DFT results

DFT (PBEsol) run on Ca2Sn4BiSb3 [Pm, no. 6], at a pressure of 2 GPa finished: longest center-to-vertex distance in the Bi coordination polyhedron = 3.656 Å, relative volume change = -3.907 %
r2SCAN meta-GGA run on SrBiO3 [P21/c], +1.5% biaxial strain in the (010) plane finished: longest center-to-vertex distance in the Bi coordination polyhedron = 2.362 Å, strain along the (010) plane normal = -1.295 %
r2SCAN meta-GGA run on La4Bi3Te [P2/c, no. 13], +1% biaxial strain parallel to (100) finished: longest center-to-vertex distance in the Bi coordination polyhedron = 3.331 Å, strain along the (100) plane normal = -1.015 %
HSE06+D3 run on GaBiS [C2/m, no. 12], +1% biaxial strain parallel to (100) finished: longest center-to-vertex distance in the Bi coordination polyhedron = 2.975 Å, strain along the (100) plane normal = -0.774 %
r2SCAN meta-GGA run on Sc8AsPBi6 [Immm, no. 71] finished: longest center-to-vertex distance in the Bi coordination polyhedron = 3.104 Å
r²SCAN+rVV10 run on BiAs2InSe2Te4 [Pm, no. 6], -3% biaxial strain parallel to (001) finished: longest center-to-vertex distance in the Bi coordination polyhedron = 3.179 Å, strain along the (001) plane normal = 3.215 %
HSE06 hybrid DFT run on FeBi2F8 [C2/m, no. 12], +1% biaxial strain parallel to (001) finished: longest center-to-vertex distance in the Bi coordination polyhedron = 2.826 Å, strain along the (001) plane normal = -1.067 %
r2SCAN meta-GGA run on Bi2SbS4 [Imma, no. 74] finished: longest center-to-vertex distance in the Bi coordination polyhedron = 2.894 Å
r2SCAN meta-GGA run on Ba5Bi4 [Cmce] finished: longest center-to-vertex distance in the Bi coordination polyhedron = 3.620 Å
rev-vdW-DF2 run on CuBiO2 [Pma2, no. 28] finished: longest center-to-vertex distance in the Bi coordination polyhedron = 2.440 Å
r2SCAN meta-GGA run on Sc6Bi2SbTe3 [C2/m], -1.5% biaxial strain in the (001) plane finished: longest center-to-vertex distance in the Bi coordination polyhedron = 2.950 Å, strain along the (001) plane normal = 1.486 %
HSE06 hybrid DFT run on Li6TaBiO8 [Fmm2, no. 42], uniaxially strained by -1% along [010] finished: longest center-to-vertex distance in the Bi coordination polyhedron = 2.185 Å, mean transverse normal strain = 0.244 %
r2SCAN meta-GGA run on Ba4SnGeBi4 [Cm, no. 8], -1.2% biaxial strain parallel to (010) finished: longest center-to-vertex distance in the Bi coordination polyhedron = 2.994 Å, strain along the (010) plane normal = 0.874 %
DFT (PBEsol) run on Bi2Te3 [Fdd2, no. 43] finished: longest center-to-vertex distance in the Bi coordination polyhedron = 3.309 Å
HSE06 hybrid DFT run on LuBiO4 [P2_1/c, no. 14], uniaxially strained by +0.5% along [001] finished: longest center-to-vertex distance in the Bi coordination polyhedron = 2.132 Å
r2SCAN meta-GGA run on Cu3In2Bi [Amm2, no. 38], at a pressure of 2.5 GPa finished: longest center-to-vertex distance in the Bi coordination polyhedron = 3.032 Å, relative volume change = -3.873 %